Simulation summary

We ran rev-vdW-DF2 on Ru(0001) with adsorbed AlH3F and found that its nearest surface Ru distance from adsorbate Al is 2.53 Å, its nearest surface Ru distance from adsorbate H is 1.68 Å, its aluminum–fluorine bond length in the adsorbate is 1.66 Å and its aluminum–hydrogen bond length in the adsorbate is 1.91 Å.